R-3 CaPdF6(01-12) on R-3c InF3(01-12); r²SCAN+rVV10; shortest distance across: 2.16 Å; interface dipole: -1.28 eV
I4/mmm MoSi2(001) on Fd-3m MgAl2O4(110); r²SCAN+rVV10; shortest distance across: 1.67 Å; interface dipole: 0.700 eV
Pt(111)/TeO3(11-20), coincidence cell 2; r²SCAN+rVV10; shortest distance across: 1.98 Å; interface dipole: -0.959 eV
hexagonal La(0001)/ZrSiO4(100); r²SCAN+rVV10; shortest distance across: 2.50 Å; interface dipole: -0.183 eV
Au(111)/GaSb(111)B, coincidence cell 2; r²SCAN+rVV10; shortest distance across: 2.52 Å; interface dipole: 0.131 eV
LaZn5(10-10)/CdCl2(0001); r²SCAN+rVV10; shortest distance across: 2.55 Å; interface dipole: -1.57 eV
Ti2GaN(0001)/AlN(0001)A, coincidence cell 2; r²SCAN+rVV10; shortest distance across: 1.98 Å; interface dipole: -0.257 eV
I4/mmm MoSi2(110) on R-3m B6O(0001), fit 3; r²SCAN+rVV10; shortest distance across: 2.03 Å; interface dipole: -0.776 eV
ZrTe(10-10)/cubic ZnS(110), coincidence cell 2; r²SCAN+rVV10; shortest distance across: 2.70 Å; interface dipole: -0.317 eV
FePd(100)/tetragonal ZrO2(100); r²SCAN+rVV10; shortest distance across: 2.12 Å; interface dipole: 1.15 eV